formula  symmetry  case  measured  functional  remark  result
Pb2SiTeSe3  P21/m  -  -  PET-MAD-S 1.6 (machine-learned potential)  -  ΔEf -0.54 eV atom⁻¹
Mo-Ru-Co compound MoRu4Co3  No. 35  -  -  r²SCAN  -  a 5.331 Å; b 8.319 Å; c-axis lattice parameter 4.611 Å; theoretical density 10.99 g/cm3; nearest-neighbor distance averaged over all atoms 2.561 Å; shortest Co–X distance (X in the first shell) 2.539 Å
calcium bismuth titanium oxide (CaBi2TiO6)  No. 146  -  -  HSE06  -  effective mass of electrons 0.87 m₀
CuNiPdSi3Y3  No. 174  (0001) biaxial strain, ε∥ = +2.4%, ε⊥ = 0  -  HSE06  -  DOS near EF (about ±0.2 eV) 0.227 states/eV per atom; E_strain 14.05 meV atom⁻¹; average in-plane stress (tensile positive) 5.007 GPa
Mn-Co-Ni compound Mn3CoNi12  No. 123  -  -  vdW-DF2  doubtful: it includes the strain energy of another functional's geometry  ΔEf -0.03 eV atom⁻¹
wurtzite InSb  P63mc  -  InSb (zincblende, F-43m): formation enthalpy -29.3 kJ/mol (298 K)  PET-MAD-S 1.6 (machine-learned potential)  -  ΔEf -0.23 eV atom⁻¹
HgS2TeZn2  No. 119  -  -  r²SCAN  -  calculated smallest direct gap 0.844 eV
CrGa  P21  -  -  r²SCAN  -  DOS near EF (about ±0.2 eV) 0.434 states/eV per atom; largest on-site spin moment 3.394 μ_B
nickel selenide (Ni2Se3)  No. 148  -  -  LDA  doubtful: it includes the strain energy of another functional's geometry  ΔEf -0.34 eV atom⁻¹
Au3Cu3P2S8  No. 1  -  -  PBEsol  doubtful  hole effective mass mh* harmonically averaged over directions 1.437 m₀
Ti-W compound TiW  No. 65  -  -  r2SCAN+rVV10  doubtful: it includes the strain energy of another functional's geometry  ΔE relative to the Fd-3m configuration 25.68 meV atom⁻¹
half-Heusler BiNiY  -  +2% (001) biaxial strain  -  r²SCAN  -  wavenumber of the lowest-lying optical phonon at the Brillouin zone centre (negative if imaginary) 134.4 1/cm
Ag-Cu-Au compound Ag12CuAu  No. 65  uniaxially strained by +1% along [100]  -  r²SCAN  -  longest Au bond length in the first coordination shell 2.890 Å
strontium copper molybdenum oxide (Sr3CuMoO6)  No. 15  -  -  HSE06  -  largest on-site spin moment 0.808 μ_B
scandium gallium tungsten oxide (ScGaWO6)  No. 163  -  -  HSE06  -  calculated smallest direct gap 4.171 eV; hole effective mass mh* harmonically averaged over directions 2.454 m₀
B4C4La  No. 187  -  -  r²SCAN  -  DOS near EF (about ±0.2 eV) 0.400 states/eV per atom
Mo-Ni compound Mo5Ni4  No. 139  uniaxially strained by +1% along [110]  -  PET-OMat-S (machine-learned potential)  -  average volume per atom 13.5 Å^3/atom
Zn3Al2S5Se  R3  +3% biaxial strain in the (0001) plane  -  TASK  -  median optical transition energy E_med 8.078 eV
Ag2HgS3SeSn  No. 6  -  -  r²SCAN  -  ΔE relative to the Cm configuration 79.76 meV atom⁻¹
Mg4HgTe5  R-3m  -  -  r²SCAN  -  a 4.225 Å; c-axis lattice parameter 52.12 Å; theoretical density 5.786 g/cm3; nearest-neighbor distance averaged over all atoms 2.986 Å; shortest Hg–X distance (X in the first shell) 3.059 Å; longest Hg bond length in the first coordination shell 3.059 Å
Sn2Se3  R-3m  on the lattice of Sn2Te3  -  HSE06  doubtful  DOS near EF (about ±0.2 eV) 0.102 states/eV per atom
SeSnTe  -  atomically thin sheet, biaxial strain ε∥ = +3%  -  SCAN  -  electron affinity (EA) 5.71 eV
COTe  No. 160  -  -  HSE06+D3  -  elastic tensor component C33 22.45 GPa; elastic tensor component C44 1.70 GPa; Poisson's ratio (Voigt–Reuss–Hill average) 0.230
Cu-Al-In compound Cu10AlIn  No. 189  -  -  r²SCAN  -  ΔEf -0.05 eV atom⁻¹